Calculated properties

RPBE gives diffusion of the pair of substitutional Zn and a vacancy on Si sites along the (110) twin boundary in MnP-type NiSi (remark: not checked against measurements) a segregation energy from the same defect in bulk NiSi (negative if bound) of -0.86 eV.